First-principles data

formula, case, functional, energy relative to the unstrained cell [meV/atom], "mean in-plane stress, positive in tension [GPa]"
L12 NbCo3, ε_biax = -1% in the (001) plane, PET-OMAD-S (machine-learned potential), 2.690, -3.645